First-principles data

## Th2MnCoC2H2 in P42/mnm, double counting: fixed, bands: r2scan, kelvin: 600
r2SCAN+DMFT at 600 K with a fixed double counting results
percentage of magnetic-ion-derived states at the poorer edge of the DMFT gap E_g, reported as 0 if E_g is zero or set by a wide band: 0.00 %

## Fe5In3O12 in P63/mmc
r2SCAN+U results
ΔE_f: -1.75 eV atom⁻¹

## (130)-oriented Sr3VO6 surface in Cmc2_1
r2SCAN results
remark: may be polar
E_surf: 0.69 J m⁻²

## BaSb2Te4 in P2_1/c
HSEsol results
calculated smallest direct gap: 1.16 eV
calculated band gap in the presence of spin-orbit coupling: 0.74 eV
mass per unit volume: 6.08 g/cm³
energy above the convex hull of competing phases: 11 meV atom⁻¹

## VSbO3 in Pnma
r2SCAN+U results
highest magnetic moment on any atom: 1.59 Bohr magnetons
magnetisation μ_0M: 0.40 T
ferromagnetic stabilization energy relative to the lowest competing magnetic order: 1 meV per magnetic atom

## Li3CoMnAlMo2O8 in C222
r2SCAN+U results
average volume per atom: 9.7 Å3/atom

## MgV2S3 in R-3c
PBEsol results
highest magnetic moment on any atom: 1.86 Bohr magnetons
magnetisation μ_0M: 0.00 T
ferromagnetic stabilization energy relative to the lowest competing magnetic order: -261 meV per magnetic atom

## Nb3P4 in Cm
r2SCAN+rVV10 results
mass per unit volume: 5.99 g/cm³
energy above the convex hull of competing phases: 11 meV atom⁻¹
cohesive energy of the solid: 5.90 eV atom⁻¹
electronic DOS g(E_F): 0.15 per eV per atom

## LiAgFe2S4 in Pc
r2SCAN results
magnetic moment per atom: 0.00 Bohr magnetons per atom

## (11-1)-oriented CuMn3F8 surface in P1
r2SCAN+U results
E_surf: 0.43 J m⁻²

## (211)-oriented lithium hydride surface in F-43m
r2SCAN results
E_surf: 0.67 J m⁻²

## Zr2W3B3 in P2_1/m
r2SCAN results
average volume per atom: 13.1 Å3/atom

## (21-30)-oriented Tb6CrTe2 surface in P-62m
r2SCAN results
E_surf: 0.81 J m⁻²

## Sr3Sc2O7 in I4/mmm
r2SCAN results
mass per unit volume: 4.44 g/cm³
energy above the convex hull of competing phases: 137 meV atom⁻¹
cohesive energy of the solid: 5.79 eV atom⁻¹
electronic DOS g(E_F): 0.67 per eV per atom

## (110)-oriented TlCoO2 surface in Cmc2_1
r2SCAN results
E_surf: 0.35 J m⁻²

## Ti7V6N12 in R-3
r2SCAN results
highest magnetic moment on any atom: 1.22 Bohr magnetons
magnetisation μ_0M: 0.00 T
magnitude of the spin polarization at the Fermi level: 5 %
ferromagnetic stabilization energy relative to the lowest competing magnetic order: -23 meV per magnetic atom

## Sc2In2N3 in P-3m1
r2SCAN results
mass per unit volume: 6.21 g/cm³
energy above the convex hull of competing phases: 69 meV atom⁻¹
cohesive energy of the solid: 5.09 eV atom⁻¹
electronic DOS g(E_F): 0.08 per eV per atom

## Th2SbN in P4/nmm
r2SCAN results
shear elastic modulus: 36 GPa
E: 97 GPa

## ferric fluoride in P6/mmm
r2SCAN results
magnetisation with non-collinear order allowed: 0.00 T
energy of the FM state above the lowest magnetic order (collinear or noncollinear): 179 meV per magnetic atom

## Y3Sn in P63/mmc
r2SCAN results
highest magnetic moment on any atom: 0.48 Bohr magnetons
magnetisation μ_0M: 0.24 T
magnitude of the spin polarization at the Fermi level: 32 %
ferromagnetic stabilization energy relative to the lowest competing magnetic order: 22 meV per magnetic atom

## PdRuMoO6 in Pc
r2SCAN results
mass per unit volume: 6.43 g/cm³
energy above the convex hull of competing phases: 67 meV atom⁻¹
cohesive energy of the solid: 5.06 eV atom⁻¹
electronic DOS g(E_F): 0.19 per eV per atom

## (21-30)-oriented BeCN2 surface in P6_3cm
r2SCAN results
E_surf: 0.98 J m⁻²

## Mg5V3O8 in Cmcm
r2SCAN+U results
shear elastic modulus: 121 GPa
E: 294 GPa

## (321)-oriented Hf3P4 surface in I-43d
r2SCAN results
E_surf: 1.13 J m⁻²

## Ru3Au5 in Pmmn
PET-MAD, harmonic, on a structure that the potential relaxed and DFT didn't results
wavenumber of the lowest-lying q = 0 optical phonon computed with an ML potential (negative for an unstable mode): 3 1/cm
highest zone-centre mode wavenumber from an ML force field neglecting LO/TO splitting: 230 1/cm
lowest vibrational wavenumber among modes that double the unit cell (machine-learned force field, negative when imaginary): 1 1/cm
wavenumber of the largest imaginary mode from a machine-learned force field (written as negative, 0 if absent): 0 1/cm
maximum phonon frequency (machine-learning potential): 260 1/cm
MLIP-predicted mean phonon wavenumber: 119 1/cm

## Mo2MnAlGe5 in C2, double counting: fixed, bands: pbesol, kelvin: 600
PBEsol+DMFT at 600 K with a fixed double counting, paramagnetic results
PM-state E_gap (DMFT): 0.0 eV
maximum single-axis long-lived local moment of the paramagnetic phase from DMFT: 0.40 Bohr magnetons
largest unscreened (instantaneous) local moment along one axis within DMFT: 2.01 Bohr magnetons

## Cs24Al2Si2Sb6P6Te in P-3
r2SCAN results
calculated smallest direct gap: 0.36 eV

## Li4NbO5 in P-1, start: HSE06
spin-polarised G0W0 from HSE06 (with r2SCAN+U's spin-orbit coupling added) results
energy separation between spin-up and spin-down conduction band minima from one-shot GW on HSE06 with spin-orbit interaction: 3.80 eV
onset of unoccupied d states measured from E_C (G0W0+SOC, HSE06 starting point): 3.75 eV

## Ca3SnO4 in Amm2
r2SCAN results
ΔE_f: -2.74 eV atom⁻¹

## GeSb2Se5 in P2/m
r2SCAN+rVV10 results
magnetic moment per atom: 0.00 Bohr magnetons per atom

## Ti5Co2B12 in Immm
r2SCAN results
mass per unit volume: 5.11 g/cm³
energy above the convex hull of competing phases: 24 meV atom⁻¹
cohesive energy of the solid: 6.56 eV atom⁻¹
electronic DOS g(E_F): 0.18 per eV per atom

## GdSc3O6 in Pc
r2SCAN results
average volume per atom: 12.2 Å3/atom